Calculated properties

AuPt$_2$ (P$\bar{3}$m1, #164), (0001) surface plane, 20.9 Å film by WC (remark: doubtful: it includes the strain energy of another functional's geometry) → specific surface energy 1.64 J m-2
AlBaGa (P$\bar{6}$m2, #187), (11$\bar{2}$0) surface plane, 13.3 Å film by DFT (r2SCAN) → specific surface energy 0.89 J m-2
MoNb$_3$W$_2$ (P4mm, #99), (110) surface plane, 6.8 Å film by PET-OMAD-S (machine-learned potential) → specific surface energy 2.80 J m-2
LaPdSn$_2$ (Cmcm, #63), (100) surface plane, 9.0 Å film by HISS (remark: doubtful: it includes the strain energy of another functional's geometry) → specific surface energy 1.03 J m-2
MnAl5 (P-62m), (10-10) surface, 16.2 Å film by DFT-PBEsol → specific surface energy 1.45 J m-2
AlZn (P4/mmm, #123), (110) surface plane, 6.0 Å film by SevenNet-l3i5 (machine-learned potential) → specific surface energy 0.76 J m-2
Fe$_5$NiPt$_4$ (Pmmm, #47), (110) surface plane, 4.3 Å film by EAM (force field) → specific surface energy 2.28 J m-2
ordered AlAs$_{0.6}$Sb$_{0.4}$ (Cm, #8), (010) surface plane, 6.2 Å film by PET-OMat-S+D3(BJ) (machine-learned potential) → specific surface energy 0.86 J m-2